DFT results

According to DFT (r2SCAN), Ga₂BaGeTe₅ in P1̄, No. 2 has a net spin moment of 0.00 μB/atom.